Task: estimate the r2SCAN+rVV10 result for the reaction In(CH3)3(g) → In(CH3)2* + CH3* (dissociative adsorption; In(CH3)2 goes to the As atom and CH3 to the Ga atom) at a threefold atom at the trench's edge and the dimer atom that it bears (bare Ga and bare As) on bare GaAs(001)-β2(2×4) (periodic surface cell, 2.55 nm²).
Answer: zero-point correction to the adsorption energy before reaction 0.02 eV and zero-point correction to the reaction energy (from the separated reactants to the product) 0.06 eV

Q: What does r2SCAN-D4//rev-vdW-DF2 give for solid Zr(C5H4tBu)2Cl2 (molecular crystal, space group P21, 2 formula units per primitive cell, hypothetical packing copied from the Ti analogue) (remark: the same calculation in rev-vdW-DF2 missed its lab check on differences between like compounds)?
A: The static sublimation energy (no vibrations) is 120.8 kJ/mol, the sublimation enthalpy at 298 K (estimated as the static energy minus 2RT) is 115.9 kJ/mol and the D4 dispersion part of the static sublimation energy is 73.9 kJ/mol.

Task: estimate the transition-state theory on r2SCAN+rVV10 result for bis(ethylcyclopentadienyl)ruthenium adsorbed on a full inhibitor layer of trimethoxy(phenyl)silane (bound by SiPh(OMe)3 → SiC8H11O2* + CH3O*; 1.1 per nm²), less one molecule per cell, on bare TiN(100) slab (simulation cell cross-section 1.78 nm²) (remark: not checked against measurements; with estimated vibrations).
Answer: Arrhenius activation energy of molecular desorption (250 °C) 1.15 eV, log10 of the prefactor of molecular desorption in s⁻¹ (250 °C) 18.2, log10 of the rate constant of molecular desorption in s⁻¹ (150 °C) 4.5, log10 of the rate constant of molecular desorption in s⁻¹ (250 °C) 7.1 and log10 of the rate constant of molecular desorption in s⁻¹ (350 °C) 8.9

Q: What does HSE06 give for the B interstitial (B$_{\mathrm{i}}$) in α-Si$_3$N$_4$ (atoms exchanged with reservoirs of the pure elements) (remark: a lower state may be missing; not checked against measurements)?
A: The formation energy with Fermi level at valence band top (charge +3) is -1.45 eV, the formation energy with Fermi level at valence band top (charge +2) is 0.16 eV, the formation energy with Fermi level at valence band top (charge -1) is 9.46 eV and the formation energy with Fermi level at valence band top (charge -3) is 17.56 eV.

Q: What does r2SCAN+rVV10 give for a lone F ad-atom on Ir(111)?
A: The distance to the nearest Ir atom (at the easiest hop's saddle) is 2.09 Å, the height above the clean surface's outermost atom (at the easiest hop's saddle) is 1.77 Å, the Bader charge (at the easiest hop's saddle) is -0.61 e and the magnitude of its Hirshfeld spin moment (at the easiest hop's saddle) is 0.00 μB.

Q: What does r2SCAN ΔSCF on r2SCAN+rVV10 geometries give for a C atom (bonded to H, C and N; one of 2 alike) of intact adsorbed imidazole on Si(100)-(2×1), with one Cl on each dimer atom (coverage 0.85 per nm²) (remark: a bond of the surface opens; less sure, as electrons probably drifted into a level that the hole pulls down)?
A: The core-level C 1s binding energy (from the vacuum level of the adsorbate-free surface, calibrated to one measured line) is 291.79 eV.

Task: estimate the r2SCAN result for a Zn atom (bonded to 4 O; 3.84 Å from the defect) at interstitial H (charge -1; as H on metal; nearest metals Zn at 1.5 Å, In at 2.0 Å, In at 3.3 Å, Zn at 3.6 Å and In at 3.7 Å) in amorphous In-Ga-Zn oxide (In:Ga:Zn = 1:1:2) (remark: such values missed their lab check; a learned potential made the glass; usually not the lowest form at this charge; includes a lasting rearrangement of the glass).
Answer: quadrupole coupling C_Q of ⁶⁷Zn 19.2 MHz and field-gradient asymmetry η 0.54

Task: estimate the harmonic transition-state theory on rev-vdW-DF2 result for the reaction CCHCHCHC* → CHCHC* + CHC* on Al-terminated Al3Ta(110) (remark: this method missed its lab check on barriers).
Answer: log10 of the forward rate constant in s⁻¹ (200 °C) -2.3, log10 of the forward rate constant in s⁻¹ (300 °C) 0.4, log10 of the forward rate constant in s⁻¹ (400 °C) 2.3 and log10 of the backward rate constant in s⁻¹ (300 °C, per site at unit coverages) 3.6

Q: What does r2SCAN give for an O atom (bonded to 4 In; 2.59 Å from the defect) at interstitial H (charge -1; as H on metal; nearest metals In at 1.9 Å, In at 1.9 Å, Ga at 2.5 Å, Ga at 2.6 Å and In at 3.2 Å) in amorphous indium gallium oxide with an atomic In:Ga ratio of 2:1 (remark: such values missed their lab check; a learned potential made the glass; usually not the lowest form at this charge; includes a lasting rearrangement of the glass)?
A: The quadrupole coupling C_Q of ¹⁷O is -1.98 MHz and the field-gradient asymmetry η is 0.60.

Q: What does HSE06 on r2SCAN geometries give for a Ga atom (bonded to 4 O; 2.95 Å from the defect) at interstitial H (charge -1; as a hydroxyl; nearest metals Zn at 2.5 Å, Ga at 2.9 Å, In at 2.9 Å, Ga at 2.9 Å and In at 3.0 Å) in a-In–Ga–Zn–O with cation ratio In:Ga:Zn = 3:1:2 (remark: such values missed their lab check; a learned potential made the glass; it may ionize in a larger cell; metals trap two of the electrons, and in HSE06 such forms are almost never as stable as charge +1)?
A: The quadrupole coupling C_Q of ⁷¹Ga is 12.6 MHz.

Q: What does LDA on r2SCAN+rVV10 geometries give for a freestanding Hf$_{0.5}$Zr$_{0.5}$O$_2$ membrane with (111) faces and 5 cation layers, derived from the polar oIII polymorph (Pca2_1) (polar axis: c, ordering: alternate Hf and Zr planes, cell area: 45 Å², adsorbed per face: 3 H$_2$O/cell, positive-to-negative face transfer: 1 H⁺/cell) (remark: not checked against measurements; sensitive to the arrangement of H)?
A: The vacuum level at the polarization's positive face minus that at its negative face is 0.87 eV.

Q: What does TASK on r2SCAN geometries give for Ti-doped β-Ga$_2$O$_3$ (C2/m, 8.33% of Ga sites substituted, 3.2×10²¹ cm⁻³) (periodically repeated neutral dopants, site with 6 O neighbors, r2SCAN lattice constants of the pristine host, no SOC) (remark: the same calculation in HSE06 missed its lab check; other states lie between the host-like edges)?
A: The theoretical change in the band gap on doping (between the host-like band edges) is 0.301 eV.